Simulation summary

## Cu in Fm-3m, interstitial Br, another low site, Br takes a site of Cu and pushes that atom out, Br next to 9 Cu, host Cu displaced off the lattice sites, 0.53 Å from the nearest ideal Cu site
r²SCAN+rVV10 on rescaled r²SCAN geometries results
remark: not checked against measurements; the small cell strains the interstitial, raising its energy
relative energy (above r2SCAN's most stable site, which has Br next to 6 Cu, host Cu displaced off the lattice sites; without zero-point energy): 0.08 eV

## Al3Ni2 in P-3m1, bromine at an interstitial site, secondary low-lying site, Br bonded to 6 Al and 1 Ni, Ni sublattice distorted off its ideal sites, 0.78 Å from the nearest unrelaxed Ni site
DFT-r2SCAN results
remark: not checked against measurements; the lowest interstitial has a host atom off its site, which may take a high barrier to reach
relative energy (above r2SCAN's most stable site, which has Br next to 7 Al, host Ni displaced off the lattice sites; without zero-point energy): 0.07 eV

## Ti3SiC2 (titanium carbosilicide) in P63/mmc, oxygen at an interstitial site, additional low-energy O_i geometry, neighbours Si ×3 and Ti ×2, nearest pristine-lattice Si site at 1.77 Å
RPBE on rescaled r²SCAN geometries results
remark: not checked against measurements; the lowest interstitial has a host atom off its site, which may take a high barrier to reach
relative energy (above r2SCAN's most stable site, which has O next to 6 Ti, host C displaced off the lattice sites; without zero-point energy): 0.02 eV

## Ta2N (tantalum heminitride) in P-31m, argon at an interstitial site, additional low-energy Ar_i geometry, neighbours Ta ×6 and N ×8, nearest pristine-lattice Ta site at 2.16 Å
RPBE on rescaled r²SCAN geometries results
remark: not checked against measurements; the lowest interstitial has a host atom off its site, which may take a high barrier to reach
relative energy (above r2SCAN's most stable site, which has Ar next to 6 Ta and 6 N, host Ta displaced off the lattice sites; without zero-point energy): 0.22 eV

## Ni2Si (dinickel silicide) in Pnma, sulfur at an interstitial site, secondary low-lying site, S bonded to 4 Ni and 2 Si, Si sublattice distorted off its ideal sites, 1.04 Å from the nearest unrelaxed Si site
PBEsol on rescaled r²SCAN geometries results
remark: not checked against measurements; the small cell strains the interstitial, raising its energy
relative energy (above r2SCAN's most stable site, which has S next to 4 Ni and 2 Si; without zero-point energy): 0.10 eV

## AlTiN2 in I41/amd, iodine at an interstitial site, other low-lying configuration, I substitutes for a kicked-out N, surrounded by 3 Al, 3 Ti, 11 N, distorted N sublattice, 0.10 Å off nearest ideal N site
RPBE on rescaled r²SCAN geometries results
remark: not checked against measurements; the small cell strains the interstitial, raising its energy
relative energy (above r2SCAN's most stable site, which has I next to 3 Al and 3 Ti and 11 N, host N displaced off the lattice sites; without zero-point energy): 0.15 eV

## RhSi (rhodium monosilicide) in Pnma, iodine at an interstitial site, alternative low-energy site, I kicks out a host Si atom and occupies its site, coordinated by 6 Rh and 3 Si, 0.10 Å from the nearest ideal Si position, with host Si displaced off-lattice
PBEsol on rescaled r²SCAN geometries results
remark: not checked against measurements; the lowest interstitial has a host atom off its site, which may take a high barrier to reach; the small cell strains the interstitial, raising its energy
relative energy (above r2SCAN's most stable site, which has I next to 6 Rh and 4 Si, host Si displaced off the lattice sites; without zero-point energy): 0.04 eV

## TaN (tantalum(III) nitride) in P-62m, phosphorus at an interstitial site, alternative low-energy site, P kicks out a host N atom and occupies its site, coordinated by 5 Ta and 3 N, 0.19 Å from the nearest ideal N position, with host N displaced off-lattice
r²SCAN+rVV10 on rescaled r²SCAN geometries results
remark: not checked against measurements; the small cell strains the interstitial, raising its energy
relative energy (above r2SCAN's most stable site, which has P next to 5 N and 5 Ta, host N displaced off the lattice sites; without zero-point energy): 0.14 eV